Computed values

Formula	Symmetry	Functional	Remark	Mixing enthalpy with respect to Imma ScZr2Al3 and Imma ScHf2Al3 [meV atom⁻¹]
ScHfZrAl3	Imm2	HSE06	doubtful: it includes the strain energy of another functional's geometry	-1.528